DFT (r2SCAN) gives RbKZrO<sub>3</sub> (space group C2/c, No. 15) a formation energy of -2.7 eV per atom.